r²SCAN run on BaMgSn2Te4 (P2/m) finished: average nearest-neighbor distance at the 6-coordinate Mg site = 3.149 Å
HSE run on MgAuO2 (C2/m, no. 12) finished: average nearest-neighbor distance at the 6-coordinate Mg site = 2.323 Å
r²SCAN run on BaMg4O5 (C2/m, no. 12) finished: average nearest-neighbor distance at the 6-coordinate Mg site = 2.184 Å
r²SCAN run on MgTa2O6 (C2/m, no. 12) finished: average nearest-neighbor distance at the 6-coordinate Mg site = 2.220 Å
r2SCAN+D3(BJ) run on MgThBr6 (C2/m, no. 12) finished: average nearest-neighbor distance at the 6-coordinate Mg site = 2.682 Å
r²SCAN run on Ba2SrMgS4 (P2/m) finished: average nearest-neighbor distance at the 6-coordinate Mg site = 2.849 Å
r²SCAN run on MgCdH2O2F2 (Pm, no. 6) finished: average nearest-neighbor distance at the 6-coordinate Mg site = 2.077 Å